[rev-vdW-DF2] CN/NbSi2(10-12) adlayer system with Si termination, surface cell area 1.53 nm² (remark: not checked against measurements; the surface itself rearranges; lies above a mixture of thinner and denser layers in rev-vdW-DF2): average formation energy per adsorbate at a coverage of 11.1 nm⁻², relative to gas-phase CH4, NH3 and H2 = 2.46 eV
[transition-state theory on ωB97M-V//r2SCAN+rVV10] amorphous SiO2 with 4.1 OH/nm², reaction O-H* + MoO2Cl2 → O-MoO2Cl* + HCl at a full inhibitor layer of acetylacetone (enol) (bound by Hacac → C5H7O2* + H*; 0.7 per nm²), supercell area 1.45 nm², p_gas = 10 Pa (remark: not checked against measurements; one patch of a glass that a learned potential made; the slab has a lower form; with estimated vibrations): activation energy for reaction out of the adsorbed state from the Arrhenius equation at 400 °C = 0.71 eV, log10 of the rate constant from the adsorbed state in s⁻¹ at 400 °C = 7.0, common logarithm of the rate coefficient for the reverse process (per second) at 400 °C = 9.1, activation energy from the local Arrhenius slope for gaseous product desorption at 400 °C = 0.29 eV, log10 of the desorption rate constant of the gaseous product in s⁻¹ at 400 °C = 12.9, base-10 logarithm of the reactive sticking coefficient, 400 °C = -3.5
[ωB97M-V/SMD//B3LYP-D4] HF-induced splitting of Si(OH)2F-OSiH3 (SiO2 model cluster) at its Si–O bond under aqueous conditions, no further explicit waters, etchant at 1 mol/L, associative path (remark: this method missed its lab check): largest free energy barrier at 25 °C measured from the reactants or any preceding minimum = 94.5 kJ mol⁻¹, log10 of the pseudo-first-order Eyring rate constant per bond in s⁻¹ at 25 °C and 1 mol/L etchant = -3.8, log_10 of the second-order transition-state theory rate constant per bond in M⁻¹ s⁻¹ (25 °C, dilute limit) = -3.8
[PBE0-D3(BJ)] gas-phase reaction InMe2(iBu) → InHMe2 + Me2C=CH2: transition-state imaginary wavenumber (magnitude) = 812 cm-1, RTS(C-H) for bond breaking = 1.686 angstrom, RTS(In-C) for bond breaking = 2.360 angstrom, In···H separation in the TS structure for the nascent bond = 1.871 angstrom
[DFT (LDA)] Al-doped monoclinic ZrO2 (P21/c) with Al on 6.25% of cation sites and charge-compensating vacancies on 1.56% of O sites, coherent with the (001) plane of the polar phase at +3% biaxial strain, in its own most stable orientation, one SQS supercell (Zr30Al2O63) (remark: not checked against measurements): short lattice constant of the pseudocubic cell = 5.054 angstrom, pseudocubic lattice parameter bpc, with apc ≤ bpc ≤ cpc = 5.150 angstrom, longest pseudocubic lattice parameter = 5.345 angstrom
[ωB97M-V//PBE0-D3(BJ)] gas-phase reaction BMe2(NHMe) → BMe2 + NHMe (remark: not checked against measurements): enthalpy of bond dissociation at 298 K = 548.9 kJ mol⁻¹, reaction Gibbs energy, ΔrG, at T = 298 K and p = 1 bar = 493 kJ mol⁻¹, reaction Gibbs energy, ΔrG, at T = 500 K and p = 1 bar = 453 kJ mol⁻¹, reaction Gibbs energy, ΔrG, at T = 700 K and p = 1 bar = 414 kJ mol⁻¹
[DFT (r2SCAN)] In-Ga-Zn oxide (amorphous, 4:1:1 metal atomic ratio), In atom (bonded to 6 O; 3.82 Å from the defect) at an O vacancy holding two H (charge 0; as two H on metals; the missing O was bonded to 2 In, 1 Ga and 1 Zn; nearest metals Ga at 2.0 Å, In at 2.4 Å, Zn at 2.4 Å, In at 2.5 Å and In at 3.2 Å) (remark: such values missed their lab check, which had only other elements; a learned potential made the glass): C_Q (e²qQ/h) of ¹¹⁵In = 145 MHz, EFG asymmetry parameter η = 0.44
[B2GP-PLYP-D3(BJ)//ωB97X-D3(BJ)] gas-phase ion-pair formation e⁻ + SiF3(NEtMe) → SiF3⁻ + NEtMe⁺ (rearranged) + e⁻ (remark: not checked against measurements): reaction threshold energy from thermochemistry at 0 K = 7.35 eV
[r2SCAN ΔSCF on HSE06 geometries] (100)-oriented orthorhombic Hf0.5Zr0.5O2 on amorphous SiO2, Zr atom (bonded to 6 O at 2.00 to 2.73 Å; 1.8 Å from the defect's centre; 1.3 Å into the orthorhombic Hf0.5Zr0.5O2 from the interface) at an O vacancy (charge 0; 0.4 Å into the orthorhombic Hf0.5Zr0.5O2 from the interface) in a stack (remark: atoms' shifts narrowly missed their lab check; one small model of the interface; the alloy is an ordered stand-in): Zr 3d core-level shift relative to the same atom in the defect-free structure = -1.10 eV
[r2SCAN on rescaled PBEsol geometries] Co (Fm-3m), free-standing 2.2 nm thick (111) film, 11 atomic layers: maximum atomic magnetic moment = 1.91 μB, lowest site magnetic moment (largest moment taken as positive) = 1.87 μB, signed sum of atomic magnetic moments in the 11-atom cell = 20.72 μB
[PBEsol (partly with r2SCAN force constants) + T-matrix and Boltzmann transport] ZnInGaO4 (R3m), V on In's site, ordered model, charge +2, no free-carrier scattering, 1e20 defects/cm³, averaged over directions (remark: the same calculation in r2SCAN missed its lab check on dopants that give free carriers; the defect's scattering is probably a little low; the change in the bonds probably reaches beyond the atoms calculated; the real, disordered material conducts heat much less well): lattice thermal conductivity κL at 300 K including only the force-constant perturbation of the defect = 16.9 W/(m K)
[r2SCAN + a Boltzmann size-effect model] C49 zirconium disilicide, J ∥ [10-1] on (111), single crystal, Fuchs-Sondheimer-type diffuse surfaces with p = 0 (remark: not checked against measurements; its bulk resistivity comes from a calculation that missed its lab check): line resistivity at 295 K (5 nm CD, aspect ratio 1) = 39.8 μΩ cm, line resistivity at 295 K (10 nm CD, aspect ratio 1) = 26.7 μΩ cm, line resistivity at 295 K (20 nm CD, aspect ratio 1) = 19.8 μΩ cm
[r2SCAN + Landauer transport] W substituting for Ni at the (110) twin boundary in MnP-type NiSi, 2.94 solute atoms per nm² (remark: this method missed its lab check on pure metals' clean boundaries; may not be converged): excess specific resistance relative to the clean boundary = 0.71 fΩ m², resistance–area product (RA) = 1.88 fΩ m², average electron reflection coefficient = 53.2 %, Landauer–Büttiker conductance per unit area = 0.2831 ×10¹⁵ S/m²
[r2SCAN+rVV10] Cu(111) with an adatom, reaction CuCl2* + pyridine(g) → CuCl2(py)* (py = pyridine) at the added Cu atom (originally bonded to 3 Cu), 1.37 nm² cell (remark: not checked against measurements; a state may be metastable): reaction energy for uptake of the ligand = -1.37 eV
[hybrid DFT (HSE06)] Si2N2O (Cmc21), N on O's site next to interstitial H, charge +1, spin 1/2, about Cs symmetry, nucleus: O with 2 Si at 1.61 to 1.63 Å, 4.97 Å from the atom with the most spin, mean of 2 alike: ¹⁷O A_iso = -2.88 MHz, uniaxial hyperfine constant b of the oxygen-17 nucleus (A∥ = a + 2b) = -0.92 MHz, e²qQ/h for ¹⁷O = -5.26 MHz, EFG asymmetry parameter η = 0.09, ∫(ρ↑ − ρ↓) dV over the atom's Voronoi cell = 0.005 electrons, Np↑ − Np↓ in the atom's PAW sphere = 0.004 electrons
[DFT-PBEsol] dimerized Si(100) slab (2×1 reconstruction, one terminal H per dimer atom), band of the umbrella of CH3 bonded to O (mixed with the antisymmetric deformation of CH3 bonded to O; 3 modes per cell) at the reacting site after the step Si-H* + Si(nPr)(OMe)3 → Si-Si(nPr)(OMe)2* + MeOH, cell area 1.2 nm² (remark: not checked against measurements; the product may have lower forms; rough, from few k-points): integrated IR absorption intensity per cell, summed over both in-plane polarisations = 49 km/mol
[ωB97X-D3(BJ)] gaseous TeO2Br2⁻, doublet, anion of: dibromodioxotellurium: net atomic charge of tellurium in the Hirshfeld scheme = 0.58 e, Hirshfeld charge on each O atom = -0.46 e, Hirshfeld charge on each Br atom = -0.33 e, Hirshfeld atomic spin population of tellurium = 0.21, Hirshfeld Nα − Nβ for each O atom = 0.13, Hirshfeld Nα − Nβ for each Br atom = 0.26
[r2SCAN + transition-state theory with r2SCAN vibrations] HfAl (Cmcm, #63), Hf-rich by 0.2 at.% (remark: this method missed its lab check on diffusion in compounds; a lower path may exist): activation energy for net-transport (non-tracer) diffusion of whole formula units along the b axis at 300 °C = 5.43 eV, log10 of the mass-transport (not tracer) diffusion coefficient of whole formula units in cm²/s at 100 °C along the b axis = -72.5, log10 of the mass-transport (not tracer) diffusion coefficient of whole formula units in cm²/s at 300 °C along the b axis = -47.2, log10 of the mass-transport (not tracer) diffusion coefficient of whole formula units in cm²/s at 400 °C along the b axis = -40.1, D0 for net transport of whole formula units (not tracer), ∥ b = 4 cm²/s, pressure-derived activation volume Va of the formula-unit mass-transport diffusivity (non-tracer), along [010] = 0.37 atomic volumes
[r2SCAN+rVV10] amorphous Al2O3 with 7.2 OH/nm², reaction Mo(cht)(CO)3 → Mo(cht)(CO)2* + CO (Mo(cht)(CO)3 = tricarbonyl(cycloheptatriene)molybdenum) at a full inhibitor layer of ethanol (bound by EtOH + OH* → C2H5O* + H2O; 5.4 per nm²), 1.11 nm² supercell (remark: not checked against measurements; from a constrained structure, not a true saddle; one patch of a glass that a learned potential made; the slab has a lower form): transition-state energy relative to the separated reactants = 4.58 eV, ΔE‡ (from the adsorbed state) = 5.26 eV, ΔETS, inhibited minus uninhibited surface, each at its best site = 4.39 eV
[rev-vdW-DF2] the reaction N2H4* + CH3O* → CH3OH* + NH2NH* on N-terminated ε-TaN(10-11): r(N···H) of the scissile bond in the transition structure = 1.31 angstrom, TS H···O distance (bond formation) = 1.25 angstrom, imaginary frequency of the transition state (magnitude, rigid slab) = 1108 cm-1, q_Bader(ads) at the TS = -0.63 e, ZPE correction to the forward barrier = -0.16 eV
[LAK on r2SCAN geometries] indium gallium oxide (amorphous, 1 In per 1 Ga), O atom (bonded to 1 In and 2 Ga; to 2 In and 2 Ga without the defect; 2.22 Å from the defect) at interstitial H (charge -1; as a hydroxyl; nearest metals Ga at 2.4 Å, In at 2.6 Å, In at 2.7 Å, Ga at 2.8 Å and Ga at 2.9 Å) (remark: such values missed their lab check; a learned potential made the glass; the structure isn't a minimum in HSE06; metals trap two of the electrons, and in HSE06 such forms are almost never as stable as charge +1; includes a lasting rearrangement of the glass): ¹⁷O C_Q = -2.21 MHz
[rev-vdW-DF2//r2SCAN+rVV10] bare Ru(0001) surface, tetrakis(dimethylamido)hafnium adsorbed on a full inhibitor layer of thiophene (bound by thiophene → C4H4S*; 2.5 per nm²), less one molecule per cell,, 1.57 nm² supercell (remark: not checked against measurements): adsorption energy for molecular (undissociated) adsorption, negative if favorable = -1.18 eV
[PW6B95-D3(BJ)//ωB97X-D3(BJ)] product complex of the gas-phase ligand exchange TiCl4 + Al(N(CH3)2)3 → Ti(N(CH3)2)Cl3 + Al(N(CH3)2)2Cl, spin multiplicity 1 (remark: not checked against measurements): relative enthalpy ΔH at 298 K (isolated reactants taken as zero) = -206.6 kJ mol⁻¹
[DFT (r2SCAN)] ZnSe (F-43m), coherent twin boundary on (111), a rotation twin, under 3% tensile strain along the plane's normal, counting the work against that constant stress: expansion normal to the fault plane = 0.008 angstrom, −eΔφ across the fault, going toward the cation face (φ = electrostatic potential) = 0.005 eV
[scalar-relativistic CCSD(T)] isolated neutral N–Al atom pair, state: lowest found, energy reference: free atoms (remark: not checked against measurements): two-body interaction energy at 0.7 Å separation = 89.20 eV, two-body interaction energy at 0.8 Å separation = 57.61 eV, two-body interaction energy at 0.9 Å separation = 37.55 eV, two-body interaction energy at 1 Å separation = 23.38 eV, two-body interaction energy at 1.1 Å separation = 13.40 eV, two-body interaction energy at 1.2 Å separation = 6.726 eV
[r2SCAN+rVV10] M-phase (P21/c) HfO2 (110) film with 5 layers of metal ions and vacuum on both sides, zero adsorbate coverage (remark: not checked against measurements; the k-mesh can miss a band edge): electron affinity from the bulk band edge for the surface with the higher vacuum level = 1.70 eV, electron affinity χ of the lower-E_vac face, referenced to the bulk conduction band minimum = 1.66 eV
[DFT (r2SCAN)] niobium(III) nitride (P-6m2, #187), substitutional Ru impurity at the N site (Ru_N), chemical-potential range limited by precipitation of the pure elements or by vacancies forming spontaneously, without other compounds as competing phases (remark: not checked against measurements; may not be converged with the cell's size): heat of solution of bulk ruthenium at the Nb-rich limit = 7.42 eV, heat of solution of bulk ruthenium at the N-rich limit = 10.08 eV
[r2SCAN+rVV10] pseudomorphic Pt overlayer on Ir(100) (remark: this method missed its lab check on wetting): wetting energy per atom for monolayer 1 (relative to unstrained bulk metal, negative if wetting is favorable) = -0.54 eV, energy change per atom on transferring metal from its unstrained bulk to monolayer 2 = 0.03 eV, energy change per atom on transferring metal from its unstrained bulk to monolayer 3 = 0.08 eV, change in surface energy on adding the first monolayer, relative to the bulk metal = -1.17 J/m², per-atom atomization energy of the first adsorbed monolayer, to free atoms and the bare substrate = 6.65 eV, energy per film atom to move the first monolayer from on top of the substrate to just below its top layer = 0.85 eV
[rev-vdW-DF2] SiClI adsorbed on Ru/Si-terminated CsCl-type RuSi(110): Bader net charge Q_ads = 0.11 e, Δφ on adsorption at 0.97 nm² per adsorbate = 0.31 eV, highest unscaled harmonic adsorbate frequency ω_max = 493 cm-1
[r2SCAN+rVV10] Br/Au(100) with 3.0 Br atoms nm⁻² adsorbed on the originally clean surface, 1.34 nm² surface cell (remark: from a provisional projection): avg. ICOHP (Au–Au back bonds, intact), before modification, surface Au binding 1 added Br = -0.71 eV, mean ICOHP of the intact Au–Au back bonds after modification, for surface Au bonded to 1 added Br = -0.63 eV
[binary-encounter-Bethe (BEB) theory on Hartree-Fock orbitals with an ωB97M-V threshold] gaseous OsH3, name: osmium trihydride (remark: not checked against measurements; Hartree-Fock's electronic state may differ from DFT's): electron-impact ionisation rate coefficient for Maxwellian electrons at kT = 2 eV = 3.3e-16 m³/s, electron-impact ionisation rate coefficient for Maxwellian electrons at kT = 3 eV = 2.4e-15 m³/s, electron-impact ionisation rate coefficient for Maxwellian electrons at kT = 5 eV = 1.4e-14 m³/s, electron-impact ionisation rate coefficient for Maxwellian electrons at kT = 10 eV = 6.4e-14 m³/s
[DFT (r2SCAN)] hafnon (hafnium(IV) silicate), H in an interstitial position (H_i), charge -1, C2h symmetry, atom: the defect's H, with 2 Si as neighbours: Einstein frequency along the stiffest axis (all other atoms fixed) = 2175 cm-1, middle principal Einstein frequency of the atom with the rest of the lattice held fixed = 1429 cm-1, Einstein wavenumber along the softest principal axis (all other atoms fixed) = 967 cm-1